Computed values

With revPBE, we obtain for the (11-20) surface of Al2PSb (space group P3m1) (8.2 Å film) an electron affinity of 3.7 eV.